Computed values

Crystal, Symmetry, Case, Method, Remark, Result, observed
Ru₅Cr, Cmmm, -, DFT (PBEsol), -, density of states within about 0.2 eV of the Fermi level 1.197 states/eV per atom, -
Pd₂Ir₇La₃, R3̄m, -, PET-OMat-S (machine-learned potential), without LO-TO splitting, highest zone-center phonon 218 cm⁻¹, -
ordered WS₁.₅Se₀.₅, R3m, "R3m ordering, 5% unlike pairs", r²SCAN+D3(BJ), -, energy relative to the R3m order with 20% unlike pairs 0.087 meV/atom, -
ordered PdSi₁.₅Ge₀.₅, Pn3̄m, -, MS-PBEl, -, density of states within about 0.4 eV of the Fermi level 0.305 states/eV per atom, -
CdS, R3m, -, DFT (PBEsol), -, elastic constant C33 95.42 GPa; elastic constant C44 15.10 GPa; Poisson's ratio (Hill average) 0.370; longitudinal speed of sound in a polycrystal 4.174 km/s; transverse speed of sound in a polycrystal 1.896 km/s; elastic Debye temperature 218.5 K, "CdS (P63mc): transverse speed of sound = 1.8 km/s (300 K); CdS (hexagonal, P63mc): Poisson's ratio = 0.38 (polycrystal, 293 K); CdS (hexagonal, point group 6mm, P63mc): longitudinal speed of sound = 4500 m/s, or 4.5 km/s (single crystal, extensional mode); CdS (wurtzite, P63mc): Debye temperature = 220 K"
Sr4Au3Sb, I4/mmm, +2% biaxial strain in the (001) plane, hybrid DFT (HSE06), -, "density of states within about 0.2 eV of the Fermi level 0.465 states/eV per atom; energy relative to the unstrained cell 6.345 meV/atom; mean in-plane stress, positive in tension 1.475 GPa", -
Pb₂SnZn₆Sc₆, C2/m, -, vdW-DF-cx, -, density of states within about 0.4 eV of the Fermi level 0.740 states/eV per atom, -
Hf4CuAl, P4/mmm, -, revTPSS, -, density of states within about 0.2 eV of the Fermi level 0.761 states/eV per atom, -
ZnNiRhMn, Pmmm, -, DFT (r2SCAN), -, density of states within about 0.2 eV of the Fermi level 0.359 states/eV per atom; spin polarisation near the Fermi level -11.21 %; largest spin moment on one atom 3.867 μB; orbital moment of the most magnetic element 0.008 μB, -
ordered Sn₀.₅Si₂.₅N₄, F4̄3m, -, SevenNet-0+D3(BJ) (machine-learned potential), -, bulk modulus 307 GPa, -
MnNiCa₃O₆, R3̄c, (112̄0) plane strained biaxially by -3.6%, DFT (PBEsol), not the ground state, onset of strong absorption (10 per μm) 2.959 eV; extinction coefficient at 589 nm 0.196; refractive index at 193 nm 2.061; extinction coefficient at 193 nm 1.050, -
ordered CuSbSe₀.₇₅S₀.₂₅Te, Pm, "-3% biaxial strain in (001), no Poisson relaxation", rev-vdW-DF2, -, electron effective mass 0.19 electron masses, -
OsAl2B2, P4/mbm, on the lattice of FeAl2B2, DFT (r2SCAN), -, elastic constant C33 518.5 GPa; elastic constant C44 118.2 GPa; Poisson's ratio (Hill average) 0.275; longitudinal speed of sound in a polycrystal 7.921 km/s; transverse speed of sound in a polycrystal 4.414 km/s; elastic Debye temperature 691.0 K, -
RhCa₂O₄, I4/mmm, -, DFT (LDA), -, magnetic moment 0.00 μB per atom, -
Ti2NbB4, Immm, -, MS0, -, reflectance at 589 nm 51.45 %; refractive index at 589 nm 3.332; extinction coefficient at 589 nm 2.948; refractive index at 193 nm 2.176; extinction coefficient at 193 nm 2.219, -
MgB₂O₄, I4/m, -, RPA@r²SCAN, -, formation energy -2.61 eV per atom, -
La2Ni4InSi3, P-4m2, -, DFT (LDA), doubtful: it includes the strain energy of another functional's geometry, formation energy -0.68 eV per atom, -
Sn₅GeSe₆, C2/m, -, MACE-MPA-0 (machine-learned potential), -, volume 26.8 Å³ per atom, -
Ga₄Y, P2₁/m, -, hybrid DFT (HSE06), -, volume 19.8 Å³ per atom, -
SnMgN₂O₈, C2/m, -, hybrid DFT (HSE06), -, theoretical band gap 4.04 eV, -
KBaAs, P-62m, -, PET-OMat-S (machine-learned potential), -, formation energy -0.72 eV per atom, -
SbGaO₃, R3m, -, vdW-DF3-opt1, -, volume 12.5 Å³ per atom, -
Co₂Si₃, P4̄c2, -, N12, doubtful: it includes the strain energy of another functional's geometry, formation energy -0.60 eV per atom, -
ordered BeZnTe₀.₅S₁.₅, Cm, -, DFT (PBEsol), -, hole mass (harmonic mean over directions) 0.337 m_e, -